Formula & Symmetry & Case & Functional & Enthalpy of formation [eV/atom] & experiment \\
\hline
GeTa$_2$Te$_6$ & C2/m, No. 12 & ISPIN = 1 & r²SCAN+rVV10 & -0.31 & - \\
AuCuSe & Pnma, No. 62 & - & r2SCAN & -0.14 & - \\
La$_3$Ru$_7$ & R$\bar{3}$m, No. 166 & - & r2SCAN & -0.05 & - \\
MnPTi & P$\bar{6}$2m, No. 189 & - & r2SCAN & -1.02 & - \\
GeSnZr & Cmcm, No. 63 & - & r2SCAN & -0.49 & - \\
AsMn & Fm$\bar{3}$m, No. 225 & - & r2SCAN & -0.40 & AsMn (NiAs type, P63/mmc): formation enthalpy = -57.7 kJ/mol (298 K) \\
GaS$_2$ & P$\bar{4}$m2, No. 115 & - & r²SCAN+rVV10 & -0.41 & - \\
Co4Ga & I4/m & - & r2SCAN & -0.03 & - \\
H$_6$Mg$_2$Mn & Fm$\bar{3}$m, No. 225 & - & r2SCAN & -0.21 & - \\
CoFeSe$_3$ & Pmn2$_1$, No. 31 & - & r²SCAN+rVV10 & -0.25 & - \\
AlDy$_2$FrO$_5$ & R32, No. 155 & - & r2SCAN & -3.31 & - \\
Ge$_2$VZr & Cmmm, No. 65 & - & r2SCAN & -0.63 & - \\
Ta4MnFe & P4/mmm & - & r2SCAN & -0.05 & - \\
B$_{19}$Ba$_3$O$_7$ & P2$_1$, No. 4 & - & r2SCAN & -1.38 & - \\
ordered Mg$_{0.6}$Zn$_{0.4}$O & Cmcm, No. 63 & - & r2SCAN & -2.40 & - \\
HfLaO$_5$Sc & Fddd, No. 70 & - & r2SCAN & -3.80 & - \\
CaPtTl$_2$ & Cmcm, No. 63 & - & r2SCAN & -0.52 & - \\
Au$_2$O$_5$Pb & P$\bar{1}$, No. 2 & - & r²SCAN+rVV10 & -0.37 & - \\
Ru2AgP3 & P21/m & - & r²SCAN+rVV10 & -0.48 & - \\
Cr$_2$S$_4$V$_3$ & Cm, No. 8 & - & r2SCAN & -0.91 & - \\
CoGa$_4$Pd$_7$ & Pm, No. 6 & - & LDA & -0.57 & - \\
Sc2SnSe5 & P2/c & - & r²SCAN+rVV10 & -1.38 & - \\
Be$_3$N$_2$ & Pnma, No. 62 & - & r2SCAN & -0.87 & Be3N2 (Ia-3): formation enthalpy = -589.9 kJ/mol (298 K) \\
GeReS$_2$Te & P2$_1$/c, No. 14 & - & vdW-DF-cx & -0.27 & - \\
(H$_3$O)Mn(HSO$_4$)(O$_2$)(SO$_4$)·4H$_2$O & P$\bar{1}$, No. 2 & - & r²SCAN+U+rVV10 & -1.19 & - \\
BiO$_3$Ra & R$\bar{3}$, No. 148 & - & r2SCAN & -1.94 & - \\
As$_2$GaMnO$_8$ & C2, No. 5 & - & HSE06 & -1.51 & - \\
Sr2RuIO6 & P-1 & - & r2SCAN & -1.83 & - \\
BaO$_2$Zr & P4$_2$/mmc, No. 131 & - & r2SCAN & -2.84 & - \\
Cu5FeRh6O13 & P-6m2 & - & r²SCAN+U & -0.96 & - \\
O$_2$TiV & P$\bar{6}$, No. 174 & - & HSE06 & -2.35 & - \\
Se$_5$Sn$_2$Sr & Pccn, No. 56 & - & r²SCAN+rVV10 & -0.89 & - \\